Crystal & Symmetry & System & Method & Remark & Result \\
\hline
Co1 Ni7 & Cmmm, #65 & - & r²SCAN & doubtful: the run may have ended in a false, metastable or unconverged electronic or spin state & spin polarization ratio near the Fermi energy -67.08 %; maximum zone-centre phonon frequency ω_max of the modelled cell 305.8 cm-1; largest atomic spin magnetic moment 2.067 Bohr magnetons \\
ordered Zr0.5Ti0.5WSi & P4mm, #99 & - & r²SCAN & - & mean atomic volume 16.4 Å3/atom \\
Hg7S5Se2 & R3m & - & Stillinger-Weber (force field) & without LO-TO splitting & highest Γ-point phonon frequency 345 cm-1 \\
Mg2La3In & Cmmm & - & PET-OMat-S (machine-learned potential) & - & mean atomic volume 31.1 Å3/atom \\
Al1 C2 F4 Lu3 & Cm, #8 & - & r2SCAN+D3(BJ) & doubtful: it includes the strain energy of another functional's geometry & formation energy per atom -2.48 eV per atom \\
C15 LaCo2 & - & - & rVV10 & - & mean atomic volume 16.7 Å3/atom \\
Hf1 S4 Sr2 & I4/mmm, #139 & at the lattice parameters of Ba2HfS4 & r²SCAN & - & computed bandgap 1.15 eV \\
Ge3 La1 Pt1 & I4mm, #107 & +3% strain along [001], no Poisson relaxation & r²SCAN & without LO-TO splitting & highest Γ-point phonon frequency 218 cm-1 \\
Al1 As1 Ga2 N2 & Cm, #8 & - & GGA-PBEsol & - & mean distance d_avg of the 4 nearest atoms from the As site 2.382 Å \\
ScO2 & P-1 & - & MN12-L & - & D(E) averaged from about 0.2 eV below to about 0.2 eV above EF 0.287 states/eV per atom \\
Cd1 Sc1 Zr4 & Cmmm, #65 & - & AM05 & doubtful: the average over energy may be far from the value at the Fermi level itself, and can even change the other way & D(E) averaged from about 0.2 eV below to about 0.2 eV above EF 1.257 states/eV per atom \\
Nb1 Sc2 Zn1 & P4/mmm, #123 & - & r²SCAN & without LO-TO splitting & highest Γ-point phonon frequency 224 cm-1 \\
Hf2SnSb3 & P-4m2 & - & HSE03 & - & computed bandgap 0.00 eV \\
ordered Cs0.5K0.5HI2 & I422, #97 & - & LDA & - & formation energy per atom -1.08 eV per atom \\
Au5 Ge1 & C2/m, #12 & - & WC & - & D(E) averaged from about 0.2 eV below to about 0.2 eV above EF 0.334 states/eV per atom \\
MoSiN2 & P3m1 & - & GGA-PBEsol & - & wavenumber of the lowest-lying optical phonon at the Brillouin zone centre (negative if imaginary) 193.3 cm-1 \\